Computed values

Task: estimate the DFT-r2SCAN result for AlZnBa2 (space group Imm2, no. 44) (remark: doubtful: the k-mesh, or the interpolation on it, may be too coarse).
Answer: shortest distance from Zn to its first shell of neighbours 2.565 Å and longest distance from Zn to its first shell of neighbours 2.565 Å